Simulation summary

## Ag3PS4 in C2, monoclinic
r²SCAN+rVV10 results
density: 4.82 g/cm³
decomposition energy (negative if stable): 12 meV atom⁻¹
atomisation energy per atom: 3.41 eV/atom

## CaF6RbSc in Ima2, orthorhombic
DFT (r2SCAN) results
density: 2.68 g/cm³
decomposition energy (negative if stable): 56 meV atom⁻¹
atomisation energy per atom: 5.31 eV/atom

## HgIBr in Pmn21
r²SCAN+rVV10 results
density: 6.34 g/cm³
decomposition energy (negative if stable): 0 meV atom⁻¹
atomisation energy per atom: 1.66 eV/atom

## α-HoKO8W2
hybrid DFT (HSE06) results
density: 7.38 g/cm³
decomposition energy (negative if stable): -12 meV atom⁻¹

## K2NiO2 in I4/mmm
DFT (r2SCAN) results
density: 2.86 g/cm³
decomposition energy (negative if stable): -28 meV atom⁻¹
atomisation energy per atom: 3.74 eV/atom

## CrHO2 in R3m, rhombohedral
r²SCAN+rVV10 results
density: 4.13 g/cm³
decomposition energy (negative if stable): 19 meV atom⁻¹
atomisation energy per atom: 4.91 eV/atom
experiment: CrHO2 (bracewellite, Pnma): density 4.286 g/cm³ (X-ray density)

## BiO2 in P2/c, monoclinic
DFT (r2SCAN) results
density: 9.17 g/cm³
decomposition energy (negative if stable): 31 meV atom⁻¹
atomisation energy per atom: 3.72 eV/atom

## LiWF5 in P4/n
DFT (r2SCAN) results
density: 4.99 g/cm³
decomposition energy (negative if stable): 86 meV atom⁻¹
atomisation energy per atom: 4.76 eV/atom

## CoPdP in P4/nmm
DFT-PBE results
density: 8.57 g/cm³
decomposition energy (negative if stable): -65 meV atom⁻¹
atomisation energy per atom: 4.68 eV/atom
total DOS at the Fermi energy: 0.24 per eV per atom

## BMg3N3 in R-3c, rhombohedral
DFT (r2SCAN) results
density: 2.89 g/cm³
decomposition energy (negative if stable): 124 meV atom⁻¹
atomisation energy per atom: 4.60 eV/atom
experiment: BMg3N3 (tetragonal, high-pressure phase): density 2.75 g/cm³

## Cs2MoF6 in P-3m1
r²SCAN+U results
density: 4.61 g/cm³
decomposition energy (negative if stable): -61 meV atom⁻¹

## MnNbNi2Sb2 in P-4m2, tetragonal
r²SCAN+rVV10 results
density: 8.06 g/cm³
decomposition energy (negative if stable): 54 meV atom⁻¹
atomisation energy per atom: 4.59 eV/atom
total DOS at the Fermi energy: 0.47 per eV per atom

## B2Be2O5 in Cmc21, orthorhombic
DFT (r2SCAN) results
density: 3.09 g/cm³
atomisation energy per atom: 6.49 eV/atom

## Cl3IS in I-43m, cubic
r²SCAN+D4 results
density: 2.67 g/cm³
decomposition energy (negative if stable): 141 meV atom⁻¹

## AsGeLi2 in R-3m, rhombohedral
DFT (r2SCAN) results
density: 3.60 g/cm³
atomisation energy per atom: 3.01 eV/atom
total DOS at the Fermi energy: 0.05 per eV per atom

## AlLaPd in P-62m, hexagonal
DFT (r2SCAN) results
density: 6.84 g/cm³
decomposition energy (negative if stable): -18 meV atom⁻¹
atomisation energy per atom: 4.71 eV/atom
total DOS at the Fermi energy: 0.69 per eV per atom